Within r2SCAN+rVV10, a surface Hf atom (bonded to 6 O, and to Cl of the adsorbate; 1.8 Å below the adsorbate-free surface's top heavy atom; one of 2 alike) beside intact adsorbed SiMeCl3 on hydroxylated monoclinic HfO2 (-111) facet with 2.3 terminal OH and 2.3 μ-OH groups per nm² (adsorbed at a surface density of 0.76 × 10¹⁴ per cm²) (remark: at best metastable, as a reacted form is lower) is found to have a d_min(Hf–O) of 2.04 angstrom, a longest Hf–O bond of 2.26 angstrom and an interatomic distance of the Hf-Cl bond (substrate to adsorbate) of 2.69 angstrom.